Computed values

BaAg2GeSe4 in I222 was studied in r²SCAN+rVV10 with independent particles and HSE06's gap, where absorption reaches 1 per μm (remark: 1.32 eV above the gap), where its optical absorption edge taken at α = 1 μm⁻¹ equals 2.24 eV. LaRu2Al2B in P4/mmm was studied in r2SCAN, where its net magnetic moment μ equals 0.00 Bohr magnetons per atom.